Computed values

formula & space group & case & method & remark & isotropic part of the ¹⁷O hyperfine tensor [MHz] & anisotropic ¹⁷O hyperfine coupling constant b (A∥ = a + 2b) [MHz] & nuclear quadrupole coupling constant of ¹⁷O [MHz] & asymmetry parameter η & spin density integrated over the atom's Voronoi cell [electrons] & atomic s spin population ρs (PAW sphere) [electrons] \\
\hline
monoclinic HfO2 & #14 & La–S complex (La_Hf–S_O), charge 0, spin 1/2, on the O site with 3 Hf at a mean 2.08 Å, about C1 symmetry, nucleus: O with 3 Hf at 2.06 to 2.24 Å and 1 S at 2.32 Å, 2.32 Å from the atom with the most spin & hybrid DFT (HSE06) & this charge is never the stable one & -59.0 & -49.9 & -3.44 & 0.26 & 0.296 & 0.009 \\